{"compound": "m-ZrO2", "system": "vacant Zr site, charge -1, spin 1/2, about C1 symmetry, nucleus: Zr with 7 O at 2.06 to 2.28 Å, 5.8 Å from the atom with the most spin", "method": "DD-PBE0 on HSE06 geometries", "remark": "the state is in doubt; the isotropic part is numerically unsure by about 3 MHz; the isotropic part lacks core polarization", "⁹¹Zr isotropic hyperfine coupling constant [MHz]": -0.71}